Simulation summary

[LDA] In2Al2AsSb3 in Pmm2 (remark: doubtful): mean electron mass = 0.04 m_e
[HSE06] cubic Ca2AgIn in Fm-3m: elastic constant C44 = 32.66 GPa, Poisson's ratio (Hill average) = 0.281, longitudinal speed of sound in a polycrystal = 3.652 km/s, transverse speed of sound in a polycrystal = 2.017 km/s, elastic Debye temperature = 221.6 K
[PBEsol] tetragonal CeTaSbO in P4/nmm: calculated band gap = 0.0 eV
[HSE06] tetragonal BaSrCa2Sb2O in I4mm: energy of formation = -1.8 eV/atom
[r²SCAN+D3(BJ)-ATM] tetragonal Cs2Rb2OIBr in I4mm: volume = 40 Å³/atom
[BEEF-vdW] monoclinic Li3AsSe3S in Cm: volume = 23 Å³/atom
[r2SCAN] monoclinic In4Al2NSb5 in Pm: lattice constant a = 7.557 Å, lattice constant b = 4.358 Å, lattice constant c = 10.68 Å, density = 5.365 g/cm³, mean distance to the nearest neighbour = 2.539 Å, β of the conventional cell = 90.37 °
[MS1] trigonal PdAuNiSn2 in P3m1: density of states within about 0.2 eV of the Fermi level = 0.391 states/eV per atom
[r²SCAN+D3(BJ)] monoclinic Hf2SnS4TeSe in Cm (remark: without LO-TO splitting): top optical phonon = 319 cm-1
[PET-OMat-S (machine-learned potential)] tetragonal Pt4Al in I4/m: highest zone-centre vibration of the computed cell = 242.9 cm⁻¹
[PET-OMAD-S (machine-learned potential)] LaAgCdP2 in P3m1: volume = 22 Å³/atom
[PBEsol] trigonal RbZnSbI6 in P312: energy of formation = -0.8 eV/atom